Q: What does DFT-r2SCAN give for a TaCoSi(112) slab (#62) (spin-restricted)?
A: The work function is 4.63 eV.

Task: estimate the RPBE result for a NiAs-type palladium monotelluride(10$\bar{1}$0) slab.
Answer: RPBE ΔE$_{ads}$(*O) 1.806 eV, *OOH adsorption energy ΔE from RPBE 4.26 eV and energy of adsorption of O minus that of OOH using the Hammer–Hansen–Nørskov revised PBE (RPBE) functional -2.46 eV

Task: estimate the DFT-r2SCAN result for Ba$_7$Sr$_8$Mg(O$_2$)$_{16}$ (#1).
Answer: volume 15.5 A^3/atom

Task: estimate the DFT-HSE06 result for Ag$_2$GeO$_3$ (silver metagermanate) (#19).
Answer: relative mass loss Δm/m$_0$ for the first O$_2$ release step 4.8 %